* rhombohedral Al<sub>3</sub>PO<sub>7</sub> [R3m]: RPA@r2SCAN formation energy from the elements -3.1 eV per atom
* tetragonal MoInOF<sub>2</sub> [P4/mmm]: r2SCAN formation energy from the elements -1.7 eV per atom
* tetragonal Pt<sub>5</sub>Ni<sub>4</sub>Ag [P4/mmm]: PBEsol formation energy from the elements -0.1 eV per atom
* ZrGe5P8 [I-4]: PET-MAD-S 1.6 (machine-learned potential) formation energy from the elements 0.0 eV per atom
* orthorhombic BaPbPCl [Pmm2]: r2SCAN+rVV10 formation energy from the elements -1.2 eV per atom
* monoclinic C<sub>6</sub>H<sub>8</sub>N<sub>2</sub>Se<sub>2</sub> [P2<sub>1</sub>/c]: r2SCAN+D4 formation energy from the elements 0.0 eV per atom
* orthorhombic CuSnZn<sub>2</sub>O<sub>4</sub> [Imm2]: r2SCAN+D3(BJ) (remark: doubtful: it includes the strain energy of another functional's geometry) formation energy from the elements -1.1 eV per atom
* tetragonal Li<sub>8</sub>Ge [I4/mmm]: r2SCAN formation energy from the elements -0.2 eV per atom
* rhombohedral Pt<sub>2</sub>Cu<sub>2</sub>Al [R-3m]: r2SCAN+rVV10 formation energy from the elements -0.1 eV per atom
* cubic GaPbBi<sub>2</sub> [Fm-3m]: rMS-RPBEl formation energy from the elements 0.1 eV per atom
* AlGa3P2As2 [R3m]: r2SCAN formation energy from the elements -0.5 eV per atom
* monoclinic Mn<sub>2</sub>GeCl<sub>6</sub> [C2/m]: r2SCAN (remark: doubtful: it includes the strain energy of another functional's geometry) formation energy from the elements -1.3 eV per atom
* triclinic C<sub>5</sub>H<sub>4</sub>N<sub>2</sub>O<sub>3</sub>Se<sub>2</sub> [P-1]: r2SCAN+D3(BJ) formation energy from the elements -0.4 eV per atom
* Ti4AlGa [Cmmm]: PET-OMat-S (machine-learned potential) formation energy from the elements -0.3 eV per atom
* tetragonal Rb<sub>2</sub>CdPbTe<sub>4</sub> [P4<sub>2</sub>/mcm]: LDA (remark: doubtful: it includes the strain energy of another functional's geometry) formation energy from the elements -0.5 eV per atom
* ScOs2 [Fd-3m]: PBEsol formation energy from the elements -0.3 eV per atom
* rhombohedral CaZnAsI [R-3m]: HSE06+D3(BJ) (remark: doubtful: it includes the strain energy of another functional's geometry) formation energy from the elements -1.3 eV per atom
* rhombohedral ordered TaSe<sub>0.75</sub>S<sub>1.25</sub> [R3m]: LDA (remark: doubtful: it includes the strain energy of another functional's geometry) formation energy from the elements -1.0 eV per atom
* orthorhombic Ti<sub>5</sub>Ni<sub>6</sub>Cu [Immm]: HSE06 formation energy from the elements -0.3 eV per atom
* orthorhombic Fe<sub>5</sub>Ni<sub>6</sub>Al [Immm]: BEEF-vdW (remark: doubtful: it includes the strain energy of another functional's geometry) formation energy from the elements -0.1 eV per atom
* CuCo2Al3 [I4/mmm]: HSE06 formation energy from the elements -0.3 eV per atom
* monoclinic ZrGe<sub>3</sub>O<sub>8</sub> [C2/m]: PBEsol formation energy from the elements -2.1 eV per atom
* Sc3Pd2In4 [P-6]: PBEsol formation energy from the elements -0.7 eV per atom
* orthorhombic NbV<sub>2</sub>Ge<sub>6</sub> [C222]: optB88-vdW (remark: doubtful: it includes the strain energy of another functional's geometry) formation energy from the elements -0.1 eV per atom
* monoclinic MnTiVO<sub>4</sub> [Cm]: PBEsol formation energy from the elements -2.2 eV per atom
* triclinic Zn<sub>3</sub>PbCd<sub>6</sub>S<sub>2</sub>Te<sub>8</sub> [P1]: MACE-MPA-0 (machine-learned potential) formation energy from the elements -0.5 eV per atom
* rhombohedral ScHf<sub>2</sub>Fe<sub>9</sub> [R-3m]: PET-OMat-S (machine-learned potential) formation energy from the elements -0.2 eV per atom
* TiRuFeAl [F-43m]: WC formation energy from the elements -0.6 eV per atom
* LaSeBr [Pnma]: PBEsol formation energy from the elements -2.1 eV per atom
* orthorhombic ordered Sn<sub>0.5</sub>Ge<sub>0.5</sub>Pb<sub>4</sub> [Imm2]: WC formation energy from the elements 0.3 eV per atom
* HfSnSSe3 [Cm]: r2SCAN+rVV10 formation energy from the elements -1.0 eV per atom
* Sc3RuIr2In3 [P-62m]: PET-OMAD-S (machine-learned potential) formation energy from the elements -0.6 eV per atom